First-principles data

Compound & Space group & Method & Result \\
\hline
trigonal RbBiNiCl$_6$ & P312, #149 & r2SCAN+U+rVV10 & average Bader charge of Rb 0.89 e; average Bader charge of Bi 1.76 e; average Bader charge of Ni 1.20 e; average Bader charge of Cl -0.64 e \\
trigonal TlYSnBr$_6$ & P$\bar{3}$1c, #163 & r2SCAN+rVV10 shifted to the HSE06 gap & optical absorption edge at 1 μm⁻¹ (direct transitions only) 3.91 eV; calculated absorption onset relative to the band gap 0.08 eV; optical absorption edge at 10 μm⁻¹ (direct transitions only) 4.15 eV; direct-transition absorption coefficient α(589 nm) 0.00 per μm; theoretical maximum power conversion efficiency of a 0.5 μm thick solar cell from direct absorption 0.1 % \\